{"formula": "orthorhombic PdNb3", "sg": "Cmmm, no. 65", "xc": "PBEsol+DMFT", "max. long-lived d moment (PM state) [μB]": 0.121, "largest instantaneous d-shell magnetic moment [μB]": 1.752, "quasiparticle mass renormalization": 1.112}
{"formula": "rhombohedral RuLaBa2O6", "sg": "R-3, no. 148", "case": "+2% uniaxial strain parallel to [0001]", "xc": "PBEsol+DMFT", "remark": "not the ground state", "max. long-lived d moment (PM state) [μB]": 2.384, "largest instantaneous d-shell magnetic moment [μB]": 2.699}